DFT results

When a sheet of InSbSeTe2 is calculated with r2SCAN meta-GGA (remark: doubtful), the CBM depth below vacuum is 4.88 eV.